When a neutral vacancy on the aluminum sublattice in Al2Hf6CN in C2/m, monoclinic (30-atom simulation cell, with respect to the elemental phases) is calculated with r2SCAN, the defect formation enthalpy ΔHf is 3.1 eV.
We ran PET-OMat-S+D3(BJ) (machine-learned potential) on W2MoS3Se3 in Cm and found that its E_form is -0.8 eV atom⁻¹.
We ran LAK on a neutral sulfur-on-selenium antisite (site 1 of 3) in W2Ta2S5Se3 in Cm, monoclinic (24-atom simulation cell) and found that its mean density of states in a window of roughly ±0.4 eV centred on EF is 0.384 states/eV per atom.
When a nanosheet of beta-plumbous oxide in Pbcm, orthorhombic (layer number N = 1) is calculated with HSE03, the ionization energy is 5.3 eV.
When a neutral vacancy on the silicon sublattice (10-fold site) in TaTiSi4 in F222, orthorhombic (36-atom simulation cell) is calculated with PBEsol, the mean outward displacement of first-shell atoms from the defect site is -0.035 Å and the displacement d_max of the most displaced host atom is 0.137 Å.
When the 2H-SiGe (11-20) surface (7.8 Å thick hydrogen-passivated film) is calculated with HSE06, the electron affinity χ is 2.8 eV.
When a nanosheet of diindium trisulfide in R-3m, rhombohedral (layer number N = 1) is calculated with PBE+D3(BJ), the electron affinity χ is 5.8 eV.
We ran HSE06@PBE on a nanosheet of WSSe in P-3m1, trigonal (layer number N = 1) (remark: doubtful) and found that its electron affinity χ is 2.9 eV.
We ran PBEsol on the (110) face of nantokite (copper monochloride) (5.6 Å slab) and found that its average nearest-neighbor distance ⟨dNN⟩ is 2.243 Å, its film thickness (nucleus to nucleus) is 4.269 Å and its minimum nearest-neighbour distance is 2.222 Å.
When GeSi8C3 in Cm, monoclinic is calculated with SCAN, the mean density of states in a window of roughly ±0.4 eV centred on EF is 0.099 states/eV per atom.
Experiment gives NaNbO3 (orthorhombic, Pbcm) a formation enthalpy of -1287 kJ/mol (298 K). When sodium metaniobate in R3c, rhombohedral is calculated with MACE-MPA-0 (machine-learned potential), the E_form is -2.6 eV atom⁻¹.
We ran PBEsol on a neutral vacancy on the oxygen sublattice (3-fold site) in yttrium orthoniobate in P2/c, monoclinic (24-atom simulation cell) (remark: doubtful: the result may have an error that comes from the set-up or the analysis) and found that its mean outward displacement of first-shell atoms from the defect site is -0.143 Å.
We ran LDA on Sn2SiGeO8 in P1, triclinic (remark: doubtful: the cell and its end members may not have kept one structure) and found that its enthalpy of mixing ΔH_mix from the P21 end members SnSiO4 and SnGeO4 is 46.71 meV per atom.
We ran PBEsol on Pb substituting for In (site 4 of 4) in In2GaP2As in P3m1 (1 in 12) and found that its unit-cell edge length a is 4.108 Å, its c-axis lattice parameter is 20.36 Å, its doped-site bond distance d_avg, averaged over the 4 nearest neighbours is 2.677 Å and its relative change in mean atomic volume is 1.277 %.
We ran PBEsol on Mg6SbP2As in C2/m, monoclinic and found that its mean interatomic distance between phosphorus and its 6 nearest neighbouring atoms is 2.597 Å and its mean interatomic distance between antimony and its 6 nearest neighbouring atoms is 2.851 Å.
When a neutral In vacancy in Au3In in Pmmn (32-atom cell, Au-rich) is calculated with LDA (remark: doubtful: it includes the strain energy of another functional's geometry), the defect formation enthalpy ΔHf is 1.5 eV.